{"compound": "low-cristobalite SiO2(101) carrying 4.9 single (Q³) SiOH groups per 100 Å²", "system": "reaction O-Al(NMe2)2* + NH3 → O-Al(NH2)(NMe2)* + HNMe2 (co-reactant's ligand exchange; following O-H* + Al(NMe2)3 → O-Al(NMe2)2* + HNMe2; the grafted Al is bonded to one O and one OH of the surface), calculated in a cell of 1.63 square nanometers", "method": "r²SCAN+rVV10", "remark": "this method missed its lab check on barriers; a higher saddle may lie on the way; the saddle covers only a later part of the step", "reaction barrier with respect to the adsorbed initial state [eV]": 0.02, "transition-state energy relative to the separated reactants [eV]": -0.90}